Computed values

Crystal, Symmetry, Method, Result
hexagonal niobium nitride (10-10)/hcp lutetium(0001), -, r2SCAN+rVV10, work of separation W_sep 4.02 J/m²; shortest film–substrate distance 2.14 angstrom; contact potential difference Φ(NbN) − Φ(Lu) 1.83 eV
BiCuOTe, "P4/nmm, #129", r²SCAN, shear modulus 22 GPa; Young's modulus 60 GPa